First-principles data

crystal  space group  system  functional  remark  result
amorphous oxide with a metal composition of In:Ga:Zn = 3:1:1  -  In atom (bonded to 6 O; 3.51 Å from the defect) at an O vacancy (charge 0; the missing O was bonded to 3 In and 1 Zn; nearest metals In at 2.0 Å, In at 2.1 Å, Zn at 2.5 Å, In at 2.7 Å and Zn at 2.9 Å)  r²SCAN  such values missed their lab check, which had only other elements; a learned potential made the glass; it may ionize in a larger cell  quadrupole coupling C_Q of ¹¹⁵In -119 MHz; field-gradient asymmetry η 0.64
third transition state in the aqueous cleavage of the Si-Si bond of SiH3-SiH3 (a cluster model of silicon) by HF2⁻  -  2 further explicit waters, etchant at 1 mol/L, associative path; at this point: Si-F forms and 3 H transfers  B3LYP-D4/C-PCM  -  Si-Si distance (bond to the leaving group) 4.208 Å; magnitude of the imaginary frequency 185 cm-1; Si-F distance (forming bond) 2.208 Å; angle between the forming bond and the bond to the leaving group 100 degrees
clean Cu(100) single-crystal surface  -  ordered monolayer of the thiol C6H5F9S (R-SH → RS* + ½ H2, R = 1H,1H,2H,2H-perfluorohexyl), surface density 2.63 molecules per nm², 1 in each cell  optB88-vdW on rev-vdW-DF2 geometries  not checked against measurements; noisy by about 0.05 eV  work function of the uncoated surface 4.84 eV
VSi₂ (vanadium disilicide)  P6₂22  randomly located oxygen interstitial defects (O_i), concentration of 3.2 per 100 lattice sites, magnetic moments initialized parallel, no lattice vibrations, isotropic average, spin-up and spin-down channels conducting in parallel  PBEsol + Kubo-Greenwood  not checked against measurements; spin mixing could raise it; the host has few or slow carriers, so it may be off severalfold; the interstitials may not be on their most stable site; another site could change it twofold or more  residual resistivity 135 μΩ cm; residual resistivity per defect concentration 43 μΩ cm per % of sites
reaction 3 Cu(s) + Al(CH3)3(g) → Cu3Al(s) + 3/4 C(s) + 9/4 CH4(g)  -  -  RPBE//rev-vdW-DF2  this method missed its lab check, putting depositions too far uphill  electronic reaction energy -1.89 eV; reaction free energy with each gas at 1 bar (200 °C) -2.24 eV; reaction free energy with each gas at 1 bar (300 °C) -2.31 eV; reaction free energy with each gas at 1 bar (400 °C) -2.38 eV
w-aluminum nitride  -  Na replacing Al (Na_Al), charge -1, spin 1/2, about Cs symmetry, nucleus: Al with 4 N at 1.88 to 1.90 Å, 4.57 Å from the atom with the most spin, mean of 2 alike  HSE06  the isotropic part lacks core polarization  isotropic ²⁷Al hyperfine coupling a 0.56 MHz; axial ²⁷Al hyperfine coupling b (A∥ = a + 2b) 1.36 MHz
HfZrO4  Pc  Ga on Hf's site next to Si on Hf's site, polar orthorhombic phase, Hf and Zr in alternate (001) planes, charge -1, C1 symmetry  HSE06 at r²SCAN's lattice  -  mean distance from Si to 4 O neighbours (for the defect's Si) 1.656 Å
amorphous InZnO_x (In/Zn = 5/1)  -  O atom (bonded to 2 In and 1 Zn; to 3 In and 1 Zn without the defect; 2.89 Å from the defect) at an O vacancy holding two H (charge 0; as two H on metals; the missing O was bonded to 2 In and 1 Zn; nearest metals Zn at 2.0 Å, In at 2.2 Å, In at 2.5 Å, Zn at 2.7 Å and In at 3.5 Å)  r²SCAN  such values missed their lab check; a learned potential made the glass; includes a lasting rearrangement of the glass  quadrupole coupling C_Q of ¹⁷O 3.78 MHz; field-gradient asymmetry η 0.82
oxygen vacancy with incorporated sulfur near the interface between amorphous ZrO₂ and the amorphous Al₂O₃ beneath it  -  in the amorphous Al₂O₃, 0.1 Å away from interface 1  HSE06  one site in one model  net spin moment (charge state +2) 0.00 μB; length of the S atom's shortest bond, to O (charge state +2) 1.695 Å; intrinsic atomic orbital (IAO) charge of the S atom (charge state +2) 0.21 e
(101) surface of α-cristobalite SiO₂ with 4.9 Q³ silanols per nm²  -  reaction O-H* + SnMe(NMe2)3 → O-SnMe(NMe2)2* + HNMe2 (first ligand exchange), 1.63 nm² supercell  r²SCAN+rVV10  charges from the smooth valence density  Bader charge of the reacting O atom at the transition state -1.51 e; Bader charge of the reacting H atom at the transition state 0.63 e; Bader charge of the reacting Sn atom at the transition state 1.96 e; Bader charge of the reacting N atom at the transition state -1.23 e
amorphous oxide with a metal composition of In:Ga:Zn = 5:1:6  -  O atom (bonded to 2 In and 2 Zn; 3.05 Å from the defect) at interstitial H (charge -1; as a hydroxyl; nearest metals In at 2.6 Å, In at 2.6 Å, In at 2.6 Å, Ga at 2.7 Å and Zn at 2.9 Å)  r²SCAN  not checked against measurements; a learned potential made the glass; it may ionize in a larger cell; metals trap two of the electrons, and in HSE06 such forms are almost never as stable as charge +1; includes a lasting rearrangement of the glass; without the cell's charged background, about 0.2 eV higher per unit of positive charge; with the core hole its sign may differ  initial-state O 1s binding-energy shift (relative to its element's mean in the defect-free film) 0.07 eV; initial-state O 1s binding-energy shift (relative to the same atom without the defect) 0.08 eV
Nb atom dissolved interstitially in amorphous Ta₅₀Si₂₀N₃₀  -  initially placed in the largest voids and relaxed, averaged over sites  r²SCAN  not checked against measurements; a learned potential made the glass; an estimate, as the glass settled further at some sites  solution energy (against bulk Nb) 0.02 eV